Simulation summary

Compound	Method	Remark	Transition level ε(2+/+) measured from the VBM [eV]	Transition level ε(2+/+) measured down from the CBM [eV]	Charge-state transition energy E(+2/+1) on the absolute vacuum scale [eV]
Sb on Ga's site in free-standing monolayer GaTe	HSE	a charge is only barely stable; such values missed their lab check	0.01	2.17	-5.72